Crystal; Space group; lab value; Method; Remark; Result
Hf1 O4 Pb1; I41/a; -; HSE06+D3; -; "calculated minimum direct energy gap 3.19 eV; density ρ 10.68 g/cc; decomposition energy ΔE_d (compound minus competing phases) 45 meV/atom"
Cl6 I3 Sb1; Pmmn; -; HSEsol; -; V/N 49 Å^3/atom
Cs1 Cu3 K2 Sb2; R-3m; -; DFT-r2SCAN; -; "density ρ 4.46 g/cc; cohesive energy (E_coh) 2.70 eV/atom"
Ni1 S2 Se3 Ta2; Cmcm; -; r2SCAN+rVV10; -; V/N 21 Å^3/atom
kesterite Cu2ZnSiS4; I-4; -; DFT-HSE06; -; magnetization M 0.0 Bohr magnetons per atom
Cr1 Fe4 O8; R3m; -; r2SCAN+U; -; V/N 11 Å^3/atom
TiO2(B); -; "density = 3.73 g/cm³ (TiO2(B), monoclinic); TiO2 (anatase, I41/amd): smallest direct gap = 3.5 eV"; r2SCANh; -; "calculated minimum direct energy gap 4.17 eV; density ρ 3.70 g/cc; decomposition energy ΔE_d (compound minus competing phases) 76 meV/atom"
Cu5 Fe1 S4; P-42m; Cu5 Fe1 S4 (Pbca): band gap = 1.0 eV; DFT-r2SCAN; -; calculated bandgap energy 0.5 eV
Br1 Cs1 F4 Tl4; P2/m; -; DFT-PBEsol; -; E_f -1.6 eV/atom
Co1 O4 Sr3; C2/c; -; r2SCAN+U; -; calculated minimum direct energy gap 2.70 eV
L10 MnGa; -; -; DFT-r2SCAN; -; "density ρ 7.33 g/cc; decomposition energy ΔE_d (compound minus competing phases) -54 meV/atom; cohesive energy (E_coh) 3.27 eV/atom; N(E_F) 0.33 per eV per atom"
RuICl7; C2; -; r2SCAN+rVV10; the magnetic order is undecided; "maximum local magnetic moment 1.18 μ_B; saturation magnetization 0.00 T; energetic preference for ferromagnetism over the lowest-lying alternative ordering -1 meV per magnetic atom"
Cu1 F2 La2 O3; Cccm; -; DFT-r2SCAN; -; E_f -3.2 eV/atom
B2 Be1 Mn2; I41/amd; -; DFT-r2SCAN; -; magnetization M 0.0 Bohr magnetons per atom
F6 Li1 P1; R-3; density = 2.84 g/cm³; DFT-PBE; -; "density ρ 2.62 g/cc; decomposition energy ΔE_d (compound minus competing phases) -44 meV/atom; cohesive energy (E_coh) 4.23 eV/atom"
As1 Cu1 Sr1; P63/mmc; -; DFT-HSE06; -; calculated minimum direct energy gap 0.96 eV
Be1 La1 Sb1 Si1; P4/nmm; -; r2SCAN+rVV10; -; E_f -0.6 eV/atom
I5 N1 Sr4; C2/m; -; DFT-r2SCAN; -; E_f -1.6 eV/atom
Mg2 Na1 P1 S1; P3m1; -; G₀W₀@r2SCAN; -; offset of the lowest direct bandgap above the fundamental bandgap in one-shot GW before excitonic corrections 0.00 eV
BaAl(BO3)(CO3); R3c; -; DFT-PBE; -; calculated bandgap energy 4.0 eV
Co1 F6 K1 Ni1; Pmmm; -; r2SCAN+U fit to orders, Monte Carlo; -; Néel temperature from energy mapping 360 K
V4S9I4; P4/nmm; -; r2SCAN+rVV10; -; magnetization M 0.0 Bohr magnetons per atom
Ni2 Np2 Sn1; P4/mbm; -; DFT-r2SCAN; -; E_f -0.4 eV/atom
B1 Nb1 Ni1; F-43m; -; DFT-PBE; -; E_f -0.2 eV/atom